## Zr2NbTi3Ge2Si (Amm2, no. 38)
DFT (LDA) results
remark: doubtful: it includes the strain energy of another functional's geometry
mixing energy relative to Zr3Ti3Ge2Si and Nb3Ti3Ge2Si in the P-62m structure: -10.39 meV atom⁻¹